[transition-state theory on ωB97M-V//r²SCAN+rVV10] amorphous SiO2 film surface with an areal OH density of 4.1/nm², reaction [C5H7O2]* + MoO2Cl2 → Cl* + [C5H7O2]MoO2Cl* at a full inhibitor layer of acetylacetone (enol) (bound by Hacac → C5H7O2* + H*; 0.7 per nm²), 1.45 nm² slab cell, gas phase at 10 Pa (remark: not checked against measurements; one patch of a glass that a learned potential made; the slab has a lower form; with estimated vibrations): log10 of the rate constant of the reaction from the adsorbed state in s⁻¹ (400 °C) = 1.2